DFT results

We ran r²SCAN on monoclinic Ba3 Pt2 Zn4 (C2/m) and found that its n(Ba 5p) per atom summed over filled states is 6.0, its barycentre of the filled part of the Ba 5p band referenced to the Fermi energy is -13.85 eV, its n(Pt 5d) per atom summed over filled states is 9.5, its barycentre of the filled part of the Pt 5d band referenced to the Fermi energy is -2.88 eV, its n(Zn 3d) per atom summed over filled states is 10 and its barycentre of the filled part of the Zn 3d band referenced to the Fermi energy is -7.48 eV.
When orthorhombic In5 Nb1 Ru6 (Cmmm) is calculated with r²SCAN, the Bader volume averaged over Nb sites is 12.9 Å³, the Bader volume averaged over Ru sites is 17.9 Å³ and the Bader volume averaged over In sites is 14.9 Å³.
We ran r2SCAN+rVV10 on orthorhombic Cs2 Mg1 S4 Ti1 (Fddd) and found that its EFG V_zz (S) is 1.20 ×10²¹ V/m², its (V_xx − V_yy)/V_zz at the S site is 0.29, its S quadrupolar coupling magnitude is 2.02 MHz and its highest ν_NQR(S) is 1.02 MHz.
When orthorhombic In1 Ru2 Sc2 (Immm) is calculated with r²SCAN, the closest Ru–Ru contact distance is 2.39 Å, the minimum scandium–ruthenium bond distance d_min is 2.72 Å and the minimum ruthenium–indium bond distance d_min is 2.73 Å.
When monoclinic As1 Ba1 O6 V1 (P2₁/c) is calculated with HSE06, the theoretical minimum vertical gap between the valence and conduction bands is 4.31 eV and the theoretical band gap with SOC is 4.28 eV.
We ran r2SCAN+U on tetragonal Ra₂Cu₂Cm₂Ti₂O₁₁ (P4/mmm) and found that its n(Ti 3d) per atom summed over filled states is 1.9, its VBM-referenced center of mass of the occupied Ti 3d partial DOS is -4.20 eV, its n(O 2p) per atom summed over filled states is 5.0 and its VBM-referenced center of mass of the occupied O 2p partial DOS is -3.14 eV.
When tetragonal Cu1 Mo1 Pt14 (P4/mmm) is calculated with r²SCAN, the ε_2^inter(0.5 eV) is 176, the ε_2^inter(0.75 eV) is 106, the ε_2^inter(1 eV) is 102, the ε_2^inter(1.25 eV) is 71, the ε_2^inter(1.5 eV) is 49 and the ε_2^inter(2 eV) is 26.
We ran r²SCAN on cubic Al4 Ce1 Pu1 (F4̄3m) and found that its saturation magnetic polarisation J_s is 0.66 T and its DOS spin polarization at E_F is 29 %.
We ran r²SCAN on tetragonal B2 Co2 Tb1 (I4/mmm) and found that its ρλ along the worst axis is 19.1 ×10⁻¹⁶ Ω m².
We ran r²SCAN on orthorhombic Ag4 Ge2 Sr1 (Cmmm) and found that its Bader partial charge averaged over Sr sites is 1.41 e, its Bader partial charge averaged over Ag sites is -0.15 e and its Bader partial charge averaged over Ge sites is -0.40 e.
When trigonal Hf1 Sc3 Zn8 (P3m1) is calculated with r²SCAN, the Bader partial charge averaged over Sc sites is 1.43 e, the Bader partial charge averaged over Hf sites is 1.01 e and the Bader partial charge averaged over Zn sites is -0.66 e.
We ran r²SCAN on MgCu4Zn8 (I4/m) and found that its mean interband ε″ (800–2500 nm) is 19.
When monoclinic Cu3 N3 Ti4 Zr2 (C2/c) is calculated with r²SCAN, the density of states at the Fermi level is 0.62 per eV per atom.
We ran r2SCAN+SOC on tetragonal Ga1 Ir1 Ni2 (P4/mmm) and found that its magneto-crystalline anisotropy energy density K_MCA is 2.41 MJ/m³, its magnetic anisotropy energy (MAE) is 0.37 meV per magnetic atom, its anisotropy field is 24 T, its magnetic hardness parameter is 7.01, its upper bound on (BH)_max is 12 kJ/m³ and its spin part of the magnetisation is 0.25 T.
We ran r²SCAN on orthorhombic Ge1 La4 O1 Zn1 (Cmcm) and found that its Bader volume averaged over La sites is 25.9 Å³, its Bader volume averaged over Zn sites is 35.5 Å³, its Bader volume averaged over Ge sites is 38.7 Å³ and its Bader volume averaged over O sites is 12.9 Å³.
When hexagonal Ga1 La1 Pt2 (P6₃/mmc) is calculated with r²SCAN, the ε_2^inter(3 eV) is 11 and the ε_2^inter(5 eV) is 7.6.